Simulation summary

## InGaZnO₄ in the amorphous phase, In atom (bonded to 5 O; 3.07 Å from the defect) at interstitial H (charge -1; as H on metal; nearest metals In at 1.8 Å, In at 2.0 Å, Ga at 3.0 Å, Ga at 3.0 Å and In at 3.1 Å)
LAK on r²SCAN geometries results
remark: such values missed their lab check, which had only other elements; a learned potential made the glass; usually not the lowest form at this charge; includes a lasting rearrangement of the glass; the sign means little, as η is near 1
quadrupole coupling C_Q of ¹¹⁵In: -211 MHz

## amorphous indium gallium zinc oxide with an atomic ratio of In:Ga:Zn = 3:1:1, In atom (neighbours O at 2.18, 2.19, 2.21, 2.23 and 2.34 Å; H at 1.86 Å; nearest metal Zn at 3.02 Å; 1.86 Å from the defect) at interstitial H (charge -1; as H on metal; nearest metals In at 1.9 Å, In at 2.1 Å, In at 2.9 Å, In at 3.2 Å and In at 3.7 Å)
DFT (r2SCAN) results
remark: such values missed their lab check, which had only other elements; a learned potential made the glass; usually not the lowest form at this charge; includes a lasting rearrangement of the glass; the sign means little, as η is near 1
quadrupole coupling C_Q of ¹¹⁵In: -184 MHz
field-gradient asymmetry η: 0.94

## In₂O₃ in the amorphous phase, In atom (bonded to 6 O; 3.38 Å from the defect) at an O vacancy holding two H (charge +2; as one H on metal and a hydroxyl; the missing O was bonded to 4 In; nearest metals In at 2.0 Å, In at 2.1 Å, In at 2.7 Å, In at 2.8 Å and In at 3.8 Å)
LAK on r²SCAN geometries results
remark: such values missed their lab check, which had only other elements; a learned potential made the glass
quadrupole coupling C_Q of ¹¹⁵In: -176 MHz

## a-In-Zn-O (cation ratio In:Zn = 1:3), In atom (bonded to 6 O; 3.55 Å from the defect) at an O vacancy holding one H (charge +1; as H on metal; the missing O was bonded to 1 In and 3 Zn; nearest metals Zn at 1.9 Å, Zn at 1.9 Å, Zn at 2.5 Å, In at 2.7 Å and In at 3.3 Å)
DFT (r2SCAN) results
remark: such values missed their lab check, which had only other elements; a learned potential made the glass; the structure isn't a minimum in HSE06
quadrupole coupling C_Q of ¹¹⁵In: 92 MHz
field-gradient asymmetry η: 0.79

## amorphous indium gallium zinc oxide with an atomic ratio of In:Ga:Zn = 2:1:3, In atom (bonded to 5 O; 3.24 Å from the defect) at an O vacancy holding one H (charge -1; as H on metal; the missing O was bonded to 2 In and 2 Zn; nearest metals Zn at 1.9 Å, In at 1.9 Å, Zn at 2.3 Å, In at 2.6 Å and Zn at 3.7 Å)
LAK on r²SCAN geometries results
remark: such values missed their lab check, which had only other elements; a learned potential made the glass; it may ionize in a larger cell; metals trap two of the electrons, and in HSE06 such forms are almost never as stable as charge +1
quadrupole coupling C_Q of ¹¹⁵In: -284 MHz

## amorphous indium gallium zinc oxide with an atomic ratio of In:Ga:Zn = 10:1:1, In atom (bonded to 5 O at 2.02 to 2.26 Å), sample 4, generated by quenching, no defect introduced
LAK on r²SCAN geometries results
remark: such values missed their lab check, which had only other elements; a learned potential made the glass
quadrupole coupling C_Q of ¹¹⁵In: -368 MHz

## a-In-Ga-O (cation ratio In:Ga = 3:1), In atom (bonded to 6 O at 2.05 to 2.42 Å), sample 3, generated by quenching, no defect introduced
r²SCAN with semicore states results
remark: such values missed their lab check, which had only other elements; a learned potential made the glass
quadrupole coupling C_Q of ¹¹⁵In: -384 MHz

## amorphous indium gallium zinc oxide with an atomic ratio of In:Ga:Zn = 5:1:3, In atom (bonded to 5 O and 1 H; to 6 O without the defect; 2.24 Å from the defect) at an O vacancy holding two H (charge +2; as one H on metal and a hydroxyl; the missing O was bonded to 3 In and 1 Ga; nearest metals Ga at 1.8 Å, In at 2.3 Å, In at 2.3 Å, In at 2.3 Å and In at 3.5 Å)
LAK on r²SCAN geometries results
remark: such values missed their lab check, which had only other elements; a learned potential made the glass; the sign means little, as η is near 1
quadrupole coupling C_Q of ¹¹⁵In: -211 MHz

## amorphous indium gallium zinc oxide with an atomic ratio of In:Ga:Zn = 1:1:2, In atom (with a share of the trapped electrons; neighbours O at 2.07, 2.10 and 2.30 Å; nearest metal In at 2.78 Å; 3.05 Å from the defect) at an O vacancy holding one H (charge -1; as H on metal; the missing O was bonded to 3 In and 1 Zn; nearest metals Zn at 1.9 Å, In at 2.2 Å, In at 2.6 Å, In at 3.1 Å and Zn at 3.7 Å)
DFT (r2SCAN) results
remark: such values missed their lab check, which had only other elements; a learned potential made the glass; metals trap two of the electrons, and in HSE06 such forms are almost never as stable as charge +1; includes a lasting rearrangement of the glass
quadrupole coupling C_Q of ¹¹⁵In: -459 MHz
field-gradient asymmetry η: 0.74

## amorphous indium gallium zinc oxide with an atomic ratio of In:Ga:Zn = 3:1:2, In atom (bonded to 5 O at 2.07 to 2.32 Å), sample 3, generated by quenching, no defect introduced
HSE06 on r²SCAN geometries results
remark: such values missed their lab check, which had only other elements; a learned potential made the glass
quadrupole coupling C_Q of ¹¹⁵In: -241 MHz

## amorphous In-Zn oxide (In:Zn = 1:1), In atom (bonded to 5 O; 3.97 Å from the defect) at interstitial H (charge -1; as H on metal; nearest metals Zn at 1.7 Å, Zn at 1.8 Å, In at 2.2 Å, Zn at 3.3 Å and Zn at 3.3 Å)
DFT (r2SCAN) results
remark: such values missed their lab check, which had only other elements; a learned potential made the glass; usually not the lowest form at this charge; includes a lasting rearrangement of the glass
quadrupole coupling C_Q of ¹¹⁵In: -105 MHz
field-gradient asymmetry η: 0.65

## amorphous indium gallium zinc oxide with an atomic ratio of In:Ga:Zn = 4:1:1, In atom (bonded to 5 O; 3.89 Å from the defect) at an O vacancy (charge 0; the missing O was bonded to 3 In; nearest metals In at 1.5 Å, In at 1.9 Å, In at 2.9 Å, In at 3.5 Å and In at 3.7 Å)
HSE06 on r²SCAN geometries results
remark: such values missed their lab check, which had only other elements; a learned potential made the glass; the structure isn't a minimum in HSE06
quadrupole coupling C_Q of ¹¹⁵In: -269 MHz

## amorphous indium gallium zinc oxide with an atomic ratio of In:Ga:Zn = 4:2:3, In atom (bonded to 6 O at 2.08 to 2.37 Å), sample 3, generated by quenching, no defect introduced
HSE06 on r²SCAN geometries results
remark: such values missed their lab check, which had only other elements; a learned potential made the glass
quadrupole coupling C_Q of ¹¹⁵In: -189 MHz

## amorphous In-Zn oxide (In:Zn = 5:1), In atom (bonded to 5 O; 2.78 Å from the defect) at interstitial H (charge -1; as a hydroxyl; nearest metals In at 2.6 Å, In at 2.7 Å, In at 2.8 Å, In at 2.9 Å and In at 2.9 Å)
LAK on r²SCAN geometries results
remark: such values missed their lab check, which had only other elements; a learned potential made the glass; it may ionize in a larger cell; metals trap two of the electrons, and in HSE06 such forms are almost never as stable as charge +1; includes a lasting rearrangement of the glass
quadrupole coupling C_Q of ¹¹⁵In: -175 MHz

## amorphous In-Ga-Zn oxide (In:Ga:Zn = 1:1:4), In atom (bonded to 6 O; 3.32 Å from the defect) at interstitial H (charge -1; as a hydroxyl; nearest metals Ga at 2.5 Å, In at 2.5 Å, In at 2.6 Å, In at 2.7 Å and Zn at 2.8 Å)
DFT (r2SCAN) results
remark: such values missed their lab check, which had only other elements; a learned potential made the glass; it may ionize in a larger cell; metals trap two of the electrons, and in HSE06 such forms are almost never as stable as charge +1; includes a lasting rearrangement of the glass
quadrupole coupling C_Q of ¹¹⁵In: 225 MHz
field-gradient asymmetry η: 0.52

## amorphous In-Ga-Zn oxide (In:Ga:Zn = 5:1:6), In atom (bonded to 5 O; 3.47 Å from the defect) at interstitial H (charge -1; as a hydroxyl; nearest metals In at 2.2 Å, Zn at 2.4 Å, Zn at 2.5 Å, In at 2.5 Å and In at 2.9 Å)
LAK on r²SCAN geometries results
remark: such values missed their lab check, which had only other elements; a learned potential made the glass; metals trap two of the electrons, and in HSE06 such forms are almost never as stable as charge +1; includes a lasting rearrangement of the glass
quadrupole coupling C_Q of ¹¹⁵In: 99 MHz